According to scalar-relativistic ωB97M-V, an isolated Lu⁰–Bi⁰ atom pair (lowest state found, E(AB) − E(A) − E(B)) (remark: not checked against measurements; lacks spin-orbit coupling, which matters here) has a pair potential V(r) at r = 2 Å of 4.457 eV, a pair potential V(r) at r = 2.2 Å of 0.571 eV, a pair potential V(r) at r = 2.4 Å of -1.105 eV and a pair potential V(r) at r = 2.6 Å of -1.595 eV.

According to scalar-relativistic ωB97M-V, an isolated pair of neutral Br and Pt atoms (lowest electronic state found, relative to the separate atoms) (remark: not checked against measurements; lacks spin-orbit coupling, which matters here) has a pair potential V(r) at r = 1.1 Å of 136.6 eV, a pair potential V(r) at r = 1.2 Å of 84.70 eV, a pair potential V(r) at r = 1.3 Å of 52.34 eV, a pair potential V(r) at r = 1.4 Å of 31.81 eV, a pair potential V(r) at r = 1.5 Å of 18.64 eV and a pair potential V(r) at r = 1.6 Å of 10.17 eV.

At the scalar-relativistic ωB97M-V level, an isolated Nb⁰–Nb⁰ atom pair (lowest state found, E(AB) − E(A) − E(B)) (remark: not checked against measurements) shows a pair potential V(r) at r = 0.3 Å of 10167.3 eV, a pair potential V(r) at r = 0.35 Å of 6867.6 eV, a pair potential V(r) at r = 0.4 Å of 4893.4 eV, a pair potential V(r) at r = 0.45 Å of 3446.8 eV, a pair potential V(r) at r = 0.5 Å of 2466.9 eV and a pair potential V(r) at r = 0.6 Å of 1372.3 eV.

According to scalar-relativistic MP2, an isolated Ca⁰–Tl⁰ atom pair (lowest state found, E(AB) − E(A) − E(B)) (remark: not checked against measurements; lacks spin-orbit coupling, which matters here) has a pair potential V(r) at r = 1 Å of 182.9 eV, a pair potential V(r) at r = 1.1 Å of 122.4 eV, a pair potential V(r) at r = 1.2 Å of 83.48 eV, a pair potential V(r) at r = 1.3 Å of 57.80 eV, a pair potential V(r) at r = 1.4 Å of 40.43 eV and a pair potential V(r) at r = 1.5 Å of 28.46 eV.

According to scalar-relativistic ωB97M-V, an isolated C⁰–Fe⁰ atom pair (lowest state found, E(AB) − E(A) − E(B)) (remark: not checked against measurements) has a pair potential V(r) at r = 0.35 Å of 898.8 eV, a pair potential V(r) at r = 0.4 Å of 643.5 eV, a pair potential V(r) at r = 0.45 Å of 468.6 eV, a pair potential V(r) at r = 0.5 Å of 341.3 eV, a pair potential V(r) at r = 0.6 Å of 180.1 eV and a pair potential V(r) at r = 0.7 Å of 94.55 eV.

At the scalar-relativistic PBE0 level, an isolated As⁰–Tc⁰ atom pair (lowest state found, E(AB) − E(A) − E(B)) (remark: not checked against measurements) shows a pair potential V(r) at r = 1.3 Å of 40.65 eV, a pair potential V(r) at r = 1.4 Å of 24.59 eV, a pair potential V(r) at r = 1.5 Å of 14.13 eV, a pair potential V(r) at r = 1.6 Å of 7.395 eV, a pair potential V(r) at r = 1.8 Å of 0.469 eV and a pair potential V(r) at r = 2 Å of -1.987 eV.

At the scalar-relativistic r²SCAN level, an isolated Rh⁰–Re⁰ atom pair (lowest state found, E(AB) − E(A) − E(B)) (remark: not checked against measurements; lacks spin-orbit coupling, which matters here) shows a pair potential V(r) at r = 1.8 Å of 0.064 eV, a pair potential V(r) at r = 2 Å of -2.400 eV and a pair potential V(r) at r = 2.2 Å of -2.903 eV.

According to scalar-relativistic ωB97M-V, an isolated pair of neutral Ge and Y atoms (lowest electronic state found, relative to the separate atoms) (remark: not checked against measurements) has a pair potential V(r) at r = 0.3 Å of 8009.6 eV, a pair potential V(r) at r = 0.35 Å of 5403.5 eV, a pair potential V(r) at r = 0.4 Å of 3755.1 eV, a pair potential V(r) at r = 0.45 Å of 2677.9 eV, a pair potential V(r) at r = 0.5 Å of 1975.4 eV and a pair potential V(r) at r = 0.6 Å of 1088.6 eV.

At the scalar-relativistic MP2 level, an isolated pair of neutral N and W atoms (lowest electronic state found, relative to the separate atoms) (remark: not checked against measurements; lacks spin-orbit coupling, which matters here) shows a pair potential V(r) at r = 1.4 Å of -3.793 eV and a pair potential V(r) at r = 1.5 Å of -5.868 eV.

At the scalar-relativistic LDA level, an isolated Mg⁰–Sr⁰ atom pair (lowest state found, E(AB) − E(A) − E(B)) (remark: not checked against measurements) shows a pair potential V(r) at r = 1.1 Å of 68.52 eV, a pair potential V(r) at r = 1.2 Å of 48.62 eV, a pair potential V(r) at r = 1.3 Å of 34.37 eV, a pair potential V(r) at r = 1.4 Å of 24.49 eV, a pair potential V(r) at r = 1.5 Å of 17.71 eV and a pair potential V(r) at r = 1.6 Å of 13.08 eV.

According to scalar-relativistic ωB97M-V, an isolated Nb⁰–Pt⁰ atom pair (lowest state found, E(AB) − E(A) − E(B)) (remark: not checked against measurements; lacks spin-orbit coupling, which matters here) has a pair potential V(r) at r = 1.1 Å of 146.8 eV, a pair potential V(r) at r = 1.2 Å of 89.81 eV, a pair potential V(r) at r = 1.3 Å of 54.27 eV, a pair potential V(r) at r = 1.4 Å of 31.75 eV, a pair potential V(r) at r = 1.5 Å of 17.65 eV and a pair potential V(r) at r = 1.6 Å of 8.847 eV.

At the scalar-relativistic LDA level, an isolated Zr⁰–Pd⁰ atom pair (lowest state found, E(AB) − E(A) − E(B)) (remark: not checked against measurements) shows a pair potential V(r) at r = 1.3 Å of 41.06 eV, a pair potential V(r) at r = 1.4 Å of 23.43 eV, a pair potential V(r) at r = 1.5 Å of 12.32 eV, a pair potential V(r) at r = 1.6 Å of 5.363 eV, a pair potential V(r) at r = 1.8 Å of -1.572 eV and a pair potential V(r) at r = 2 Å of -3.998 eV.

At the scalar-relativistic CCSD(T) level, an isolated pair of neutral Cl and Re atoms (lowest electronic state found, relative to the separate atoms) (remark: not checked against measurements) shows a pair potential V(r) at r = 0.4 Å of 3440.8 eV, a pair potential V(r) at r = 0.45 Å of 2422.4 eV, a pair potential V(r) at r = 0.5 Å of 1738.2 eV, a pair potential V(r) at r = 0.6 Å of 958.0 eV, a pair potential V(r) at r = 0.7 Å of 566.8 eV and a pair potential V(r) at r = 0.8 Å of 344.8 eV.

At the scalar-relativistic CCSD(T) level, an isolated Ar⁰–Ni⁰ atom pair (lowest state found, E(AB) − E(A) − E(B)) (remark: not checked against measurements) shows a pair potential V(r) at r = 1.1 Å of 40.64 eV, a pair potential V(r) at r = 1.2 Å of 26.04 eV, a pair potential V(r) at r = 1.3 Å of 16.46 eV, a pair potential V(r) at r = 1.4 Å of 10.25 eV, a pair potential V(r) at r = 1.5 Å of 6.322 eV and a pair potential V(r) at r = 1.6 Å of 3.939 eV.

At the scalar-relativistic ωB97M-V level, an isolated Co⁰–Sr⁰ atom pair (lowest state found, E(AB) − E(A) − E(B)) (remark: not checked against measurements) shows a pair potential V(r) at r = 0.25 Å of 10458.6 eV, a pair potential V(r) at r = 0.3 Å of 6892.7 eV, a pair potential V(r) at r = 0.35 Å of 4565.7 eV, a pair potential V(r) at r = 0.4 Å of 3160.1 eV, a pair potential V(r) at r = 0.45 Å of 2271.2 eV and a pair potential V(r) at r = 0.5 Å of 1659.5 eV.

At the scalar-relativistic Hartree-Fock level, an isolated S⁰–I⁰ atom pair (lowest state found, E(AB) − E(A) − E(B)) (remark: not checked against measurements) shows a pair potential V(r) at r = 0.25 Å of 8885.9 eV, a pair potential V(r) at r = 0.3 Å of 5935.4 eV, a pair potential V(r) at r = 0.35 Å of 4041.9 eV, a pair potential V(r) at r = 0.4 Å of 2840.6 eV, a pair potential V(r) at r = 0.45 Å of 2067.6 eV and a pair potential V(r) at r = 0.5 Å of 1552.8 eV.